gas-phase dissociative electron attachment e⁻ + HfCpH3 → HfCpH2⁻ + H by B2GP-PLYP-D3(BJ)//ωB97X-D3(BJ) (remark: not checked against measurements; a ground state's spin is unsure) -> thermochemical threshold energy at 0 K 2.87 eV
cubic CoAl in Pm3̄m, freestanding 0.8 nm thick membrane with (110) surface orientation, made, 4 atomic layers, with 8.9 Cl atoms/nm² adsorbed in an ordered layer on the top face by PBEsol -> relaxed interlayer spacing (layers 1 and 2 from the top) 1.989 Å, relaxed interlayer spacing (layers 2 and 3 from the top) 1.991 Å, relaxed interlayer spacing (layers 3 and 4 from the top) 2.010 Å